Calculated properties

Ga2Al2As3Sb (Cmm2), +1% uniaxial strain along [010] | HSE06 | cell volume per atom 24.6 Å³ per atom
MgY$_{2}$Cu (Cmmm) | MACE-MPA-0 (machine-learned potential) | cell volume per atom 24.4 Å³ per atom